Calculated properties

1. La$_{3}$RuSn$_{2}$ (Pnma): r2SCAN net magnetization 0.00 μB per atom
2. ordered Mg$_{0.25}$Zn$_{0.75}$S (P$\bar{4}$3m): r²SCAN+rVV10 net magnetization 0.00 μB per atom
3. SnSiO$_{3}$ (P2/c): HSE06 net magnetization 0.00 μB per atom
4. TlInSe$_{2}$ (I4/mcm): HSE06+D3 net magnetization 0.00 μB per atom
5. AgTa$_{2}$F$_{12}$ (P$\bar{1}$): r²SCAN+D4 (remark: the magnetic order is undecided) net magnetization 0.07 μB per atom
6. Ag$_{8}$Zn$_{3}$NiSc$_{4}$F$_{28}$ (P$\bar{1}$): r2SCAN (remark: the magnetic order is undecided) net magnetization 0.05 μB per atom
7. Ba$_{24}$RhV$_{7}$O$_{40}$ (I$\bar{4}$m2): r²SCAN+U net magnetization 0.14 μB per atom
8. Zn2SnS4 (I-42m): r2SCAN net magnetization 0.00 μB per atom
9. Li$_{3}$Sc$_{5}$Te$_{8}$ (R$\bar{3}$m): r2SCAN net magnetization 0.00 μB per atom
10. In$_{2}$AlN$_{3}$ (Cmc2$_{1}$): HSE06 net magnetization 0.00 μB per atom
11. GdCu$_{2}$Zn (P6$_{3}$/mmc): r2SCAN net magnetization 1.91 μB per atom
12. MgZr$_{4}$N$_{5}$ (I4/m): r²SCAN+rVV10 net magnetization 0.00 μB per atom